RPA+ on r2SCAN's orbitals gives cobalt interstitial migration in gallium(III) phosphide (singly positive, unpaired electrons: 2) a barrier to long-range migration in 3D of 0.64 eV.